DFT results

DFT-PBE gives SnSiGeO6 (P1) a mass per unit volume of 3.823 g/cm3, an average nearest-neighbor distance of 1.715 Å, an a of 4.997 Å, a b-axis length of 5.279 Å, a cell length c of 5.848 Å and a Si–neighbour distance averaged over the 4 closest atoms of 1.642 Å. DFT-PBE predicts that Li$_{2}$Na$_{5}$AgO$_{4}$ (C2/m) has a mass per unit volume of 2.809 g/cm3, an average nearest-neighbor distance of 2.145 Å, an a of 11.70 Å, a b-axis length of 5.833 Å, a cell length c of 5.619 Å and an interaxial angle β in the conventional cell of 112.0 degrees. DFT-PBEsol predicts that YScAl$_{3}$N$_{5}$ (Imm2) has a mass per unit volume of 4.589 g/cm3, an average nearest-neighbor distance of 2.081 Å, an a of 3.029 Å, a b-axis length of 4.468 Å, a cell length c of 15.23 Å and a Sc–neighbour distance averaged over the 6 closest atoms of 2.187 Å. PBE+D3(BJ) gives Mg$_{2}$CdCl$_{6}$ (P$\bar{3}$1m) a mass per unit volume of 2.975 g/cm3, an average nearest-neighbor distance of 2.529 Å, an a of 6.406 Å, a cell length c of 5.870 Å, a Mg–neighbour distance averaged over the 6 closest atoms of 2.515 Å and a Cd–neighbour distance averaged over the 6 closest atoms of 2.637 Å.